Simulation summary

Calculations on Rb4As2Se5 in Cm with DFT (r2SCAN) yield a r2SCAN gap without the coupling of 1.99 eV.

Calculations on orthorhombic NbCs₅S₄F₂ in Amm2 with DFT (r2SCAN) yield a r2SCAN gap without the coupling of 3.11 eV.

Calculations on monoclinic SnTeSe in C2/m with DFT (r2SCAN) yield a r2SCAN gap without the coupling of 0.08 eV.

With DFT (r2SCAN), we obtain for monoclinic Ge₂TeS in P2₁/m a r2SCAN gap without the coupling of 0.59 eV.